| Crystal | System | Functional | Remark | Result |
|---|---|---|---|---|
| amorphous Al₂O₃ with 7.2 OH/nm² | reaction MoCl5 → MoCl4* + Cl* at a full inhibitor layer of 1-octanethiol (bound by OctSH + OH* → C8H17S* + H2O; 4.5 per nm²), less one molecule per cell,, 10 Pa gas pressure, 1.11 nm² cell | transition-state theory on rev-vdW-DF2//r2SCAN+rVV10 | not checked against measurements; a product has no bond to the surface, and might desorb; a surface atom is drawn up, over an unknown barrier; from a constrained structure, not a true saddle; one patch of a glass that a learned potential made; the product can fall back, so it assumes a further step that takes 1 s; the slab has a lower form; with estimated vibrations | log10 of the net turnover frequency in s⁻¹ at 250 °C, neglecting competing reactions -11.7; log10 of the net turnover frequency in s⁻¹ at 400 °C, neglecting competing reactions -12.2; log10 of the net turnover frequency in s⁻¹ at 550 °C, neglecting competing reactions -12.5 |
| amorphous SiO₂ with 4.1 OH/nm² | reaction Mo(cht)(CO)3 → Mo(cht)(CO)2* + CO (Mo(cht)(CO)3 = tricarbonyl(cycloheptatriene)molybdenum) at a full inhibitor layer of bis(dimethylamino)dimethylsilane (bound by SiMe2(NMe2)2 + H* → SiC4H12N* + C2H7N; 2.1 per nm²), 1.45 nm² supercell | ωB97M-V//r2SCAN+rVV10 | not checked against measurements; one patch of a glass that a learned potential made; other bonds change too; the slab has a lower form | final-state energy with products adsorbed, relative to reactants at infinite separation 0.45 eV; overall energy change of reaction from isolated reactants to isolated products 0.59 eV |